Computed values

The reaction La-O + NH3 → La-NH2 + H-O of one molecule with one La-O bond in a-La2Si2O7 (at a representative 2.68 Å La–O bond, with the attacked La coordinated by 7 O, and the leaving O by 1 Si and 3 La at 88°, 102° and 105° to that bond) was studied in PBE0-D3(BJ) on r²SCAN+rVV10 geometries (remark: not checked against measurements; a learned potential made the glass; other bonds change too; the search is unsure in glasses with a metal; includes a lasting rearrangement of the glass), where its energy of the molecule beside the bond before it reacts (relative to the free gas and the empty glass) equals 0.86 eV.

The reaction Si-N + H2S → Si-SH + H-N of one molecule with one Si-N bond in a-Si2N2O (for one 1.87 Å Si–N bond giving a low transition state and a low product, where the attacked Si has 1 O and 3 N nearest neighbours and the leaving N has 3 Si at 89° and 153° to the bond) was studied in rev-vdW-DF2 on r²SCAN+rVV10 geometries (remark: not checked against measurements; a learned potential made the glass), where its energy of the molecule beside the bond before it reacts (relative to the free gas and the empty glass) equals 0.46 eV.

The reaction W-O + H2 → W-H + H-O of one molecule with one W-O bond in amorphous WO3 (at one 1.83 Å bond picked as typical, with the attacked W bonded to 6 O, and the leaving O to 2 W at an angle of 112° to the bond) was studied in r²SCAN+rVV10 (remark: not checked against measurements; a learned potential made the glass; its cells are open ones, with large voids; the search is unsure in glasses with a metal), where its energy of the molecule beside the bond before it reacts (relative to the free gas and the empty glass) equals -0.09 eV.

Within r²SCAN+rVV10, the reaction Ge-Ge + H2S → Ge-SH + H-Ge of one molecule with one Ge-Ge bond in a-GeSe (single site chosen for a low-energy TS: bond length 2.6 Å, Ge under attack bound to 2 Se and 1 Ge, departing Ge bound to 2 Se and 2 Ge with angles of 103°, 110° and 127° to that bond) (remark: not checked against measurements; a learned potential made the glass; includes a lasting rearrangement of the glass) is found to have an energy of the molecule beside the bond before it reacts (relative to the free gas and the empty glass) of 0.36 eV.